formula  system  functional  remark  height of the conduction valley at 0.33 of the Γ-to-Z distance above the conduction band minimum in the pristine host [eV]  Δ(E_valley − E_CBM) on doping for the conduction valley at fraction 0.33 from Γ toward Z [eV]
Si3Ge (P-4m2) with Sn on 1.04% of the Si sites (3.8×10²⁰ cm⁻³)  ordered alloy, periodic array of neutral dopants, site beside 2 Si and 2 Ge, at the undoped r2SCAN lattice, site symmetry mm2, no spin-orbit coupling  r²SCAN  not checked against measurements; another form is close in energy, and other methods may prefer it  0.189  0.001